First-principles data

tetragonal In2Ba3O4S2 (101) surface (I4/mmm), thickness t = 12.7 Å | r2SCAN+D3(BJ)-ATM | ionization potential 4.7 eV
trigonal SnAlBaH (P3m1), neutral vacant H site (Va_H), 36-atom cell, chemical potentials of the pure elements | LDA (remark: doubtful: it includes the strain energy of another functional's geometry) | formation energy 0.9 eV
Co2Pd (P-62m), (10-10) surface, 11.7 Å film | r²SCAN | theoretical band gap 0.0 eV
V3Mo2Pd (P4/mmm), (110) surface, 8.7 Å film | r²SCAN | density of states within about 0.2 eV of the Fermi level 0.908 states/eV per atom